Within r2SCAN, of the electrons alone, at long wavelengths, hexagonal SrLiPO4 is found to have a refractive index anisotropy (Δn) of 0.013 and a RI of 1.614.
KClF2 (P4/mmm) was studied in HSE06, of the electrons alone, at long wavelengths, where its refractive index anisotropy (Δn) equals 0.302 and its RI equals 1.467.
BiOI (Pnma, No. 62) was studied in r2SCAN, of the electrons alone, at long wavelengths, where its refractive index anisotropy (Δn) equals 0.184 and its RI equals 2.650.
TiLuNa3O5 (C2/m, No. 12) was studied in HSE06, of the electrons alone, at long wavelengths, where its refractive index anisotropy (Δn) equals 0.230 and its RI equals 1.865.